DFT results

compound & case & theory & remark & charge state stable throughout the band gap of SnO [e] \\
\hline
O vacancy with added 2 F near the interface of amorphous Al2O3 on SnO(001) & d$_{int}$ = 1.1 Å (in a-Al$_2$O$_3$, from interface #1) & HSE06+D3(BJ) & one site in one model; shallow levels aren't counted & 0.00 \\